DFT results

Formula & Method & Interface energy [J/m²] \\
\hline
Gd₃Si₅ on top of InAlAs₂(001) & r²SCAN & 0.07 \\
HfB₂ on top of 6H-SiC(0001) & r²SCAN & 1.58 \\
TiSi on top of BAs(001) & r²SCAN & 1.32 \\
PtSn on top of c-BN(110) & r²SCAN & 3.79 \\
YZn₁₂ on top of 6H-SiC(0001̄) & r²SCAN & 1.90 \\
CuZn on top of BAs(001) & r²SCAN & 0.97 \\
V3Ge on ZnO(10-10) & r²SCAN & -0.40 \\
PdSi on top of InGaP₂(110) & r²SCAN & 0.78 \\
Ni2B on CdZnTe2(001) & r²SCAN & 1.24 \\
Tl on top of CdS(101̄0) & r²SCAN & 0.23 \\
Au3Zn on AlN(000-1) & r²SCAN & 1.48 \\
VIr3 on GaAs(110) & r²SCAN & 0.87 \\
RhIn on diamond(001) & r²SCAN & 4.49 \\
Zr₂Pd on top of AlN(0001) & r²SCAN & 1.58 \\
MoRh₃ on top of Ge(110) & r²SCAN & -0.05 \\
HfSi₂ on top of Si(111), with Au segregation & r²SCAN & 1.13 \\